{"compound": "rutile SnO2", "space_group": "P42/mnm", "system": "F on O's site next to N on O's site, charge +1, spin 1/2, about C2v symmetry, nucleus: Sn with 5 O at 2.03 to 2.07 Å and 1 N at 2.15 Å, 2.15 Å from the atom with the most spin", "method": "r2SCAN on HSE06 geometries", "remark": "the isotropic part lacks core polarization", "isotropic component of the tin-119 hyperfine tensor [MHz]": 248, "¹¹⁹Sn dipolar hyperfine coupling T (A∥ = a_iso + 2T) [MHz]": 9.22}